{"formula": "diamond cubic Si", "sg": "Fd-3m", "case": "Ag on Si's site next to interstitial H, charge 0, spin 1, about C3v symmetry, nucleus: Si with 4 Si at 2.35 to 2.36 Å, 5.8 Å from the atom with the most spin, mean of 6 alike", "xc": "PBEsol on HSE06 geometries", "remark": "not fully relaxed; the isotropic part lacks core polarization", "²⁹Si isotropic hf coupling (Axx + Ayy + Azz)/3 [MHz]": -4.21, "²⁹Si anisotropic HFCC A_aniso (A∥ = A_iso + 2A_aniso) [MHz]": -1.10}
{"formula": "4H-SiC", "sg": "P63mc", "case": "F on C's site next to vanadium (V, which isn't a vacancy) on Si's site, 4H polytype, charge 0, spin 1, on the hexagonal site of Si and the quasi-cubic site of C, about Cs symmetry, nucleus: Si with 4 C at 1.85 to 1.91 Å, 3.07 Å from the atom with the most spin, mean of 2 alike", "xc": "PBEsol on HSE06 geometries", "remark": "the isotropic part lacks core polarization", "²⁹Si isotropic hf coupling (Axx + Ayy + Azz)/3 [MHz]": -12.6, "²⁹Si anisotropic HFCC A_aniso (A∥ = A_iso + 2A_aniso) [MHz]": -0.73}